According to HSE06 with spin–orbit coupling, conduction electrons in ZnBe₂Te₃ (Cc) has a Seebeck coefficient α for a doping density of 1e+18/cm³ at 900 K of -664 μV/K, a Seebeck coefficient α for a doping density of 1e+19/cm³ at 900 K of -467 μV/K, a Seebeck coefficient α for a doping density of 1e+20/cm³ at 900 K of -274 μV/K and a Seebeck coefficient α for a doping density of 1e+21/cm³ at 900 K of -118 μV/K.